* VFeNi₂ (space group P4/mmm): r2SCAN principal EFG component Vzz at the V site -0.47 ×10²¹ V/m², EFG asymmetry (V) 0.00, absolute value of eQV_zz/h at the vanadium nucleus 0.595 MHz, maximum vanadium nuclear quadrupole resonance (NQR) frequency 0.127 MHz, principal EFG component Vzz at the Fe site 0.95 ×10²¹ V/m², EFG asymmetry (Fe) 0.00